{"formula": "In₂Al₂N₃Sb", "sg": "Pm", "case": "neutral vacant In site (Va_In) (site 2 of 4), 32-atom simulation cell, with respect to the elemental phases", "xc": "DFT-HSE06", "remark": "doubtful: it includes the strain energy of another functional's geometry", "ΔE_f [eV]": 1.05}
{"formula": "ZrNb₅N₆", "sg": "P6̄m2", "xc": "GAM", "average DOS within approximately ±0.4 eV of the Fermi level [states/eV per atom]": 0.261}
{"formula": "MgHg₂ZnS₄", "sg": "R3m", "case": "(112̄0) slab, slab thickness = 6.0 Å", "xc": "DFT-r2SCAN", "γ_surf [J m-2]": 0.41}
{"formula": "WReS₄", "sg": "Pmmn", "case": "free-standing 2D crystal, 3-layer-thick film", "xc": "r2SCAN+rVV10", "cleavage energy [J m-2]": 0.43}
{"formula": "InVO4", "sg": "Cmcm", "xc": "DFT-PBEsol", "shear modulus (VRH average) [GPa]": 41.62, "aggregate Young's modulus Y (VRH) [GPa]": 106.8, "Poisson's ratio (Voigt–Reuss–Hill average)": 0.282, "longitudinal sound velocity v_l (polycrystalline) [km/s]": 5.419, "isotropic aggregate V_S [km/s]": 2.984, "θ_D from the mean sound velocity [K]": 414.8}
{"formula": "Mo3ScCo8", "sg": "P-1", "case": "middle pair", "xc": "DFT-HSE06", "average DOS within approximately ±0.4 eV of the Fermi level [states/eV per atom]": 0.569}
{"formula": "Sc₄TeSe₃", "sg": "Pmmm", "case": "neutral vacant Sc site (Va_Sc) (site 3 of 3), 32 atoms/cell", "xc": "r2SCAN+SOC", "average DOS within approximately ±0.4 eV of the Fermi level [states/eV per atom]": 0.596}
{"formula": "La₅SiTe₄", "sg": "I4/m", "case": "(001) slab, slab thickness = 12.7 Å", "xc": "DFT-PBEsol", "average DOS within approximately ±0.2 eV of the Fermi level [states/eV per atom]": 0.528}
{"formula": "Ca₂Pd₆Ga", "sg": "C2/m", "case": "In substitutional on Pd (In_Pd) (11-fold site), 1 in every 24 substituted", "xc": "HSEsol", "average DOS within approximately ±0.4 eV of the Fermi level [states/eV per atom]": 0.250}
{"formula": "chalcopyrite CuGaTe₂", "sg": "I4̄2d", "case": "Cr substitutional on Cu (Cr_Cu), 1 in every 10 substituted", "xc": "N12", "total magnetization of the cell [μ_B]": 4.952, "highest spin magnetic moment among all atomic sites [μ_B]": 3.809}
{"formula": "Zn₅S₂SeTe₂", "sg": "Cm", "case": "(010) slab, slab thickness = 6.0 Å", "xc": "DFT-r2SCAN", "γ_surf [J m-2]": 0.39}
{"formula": "Ta₂MnSe₄", "sg": "P1̄", "xc": "DFT-r2SCAN", "average DOS within approximately ±0.4 eV of the Fermi level [states/eV per atom]": 0.280, "highest spin magnetic moment among all atomic sites [μ_B]": 4.350}